{"compound": "Si dangling bond backed by two Si and one O, with the dangling-bond Si swapped for As, near the HfO₂ interface on Si(001)", "system": "0.6 Å into the silicon from its lower (001) interface with HfO₂ (interface 2)", "method": "hybrid DFT (HSE06)", "remark": "one site in one model; not checked against measurements", "passivation reaction energy (negative if exothermic) exchanging atoms with grey As and Si (Fermi level at mid-gap of Si) [eV]": -0.11}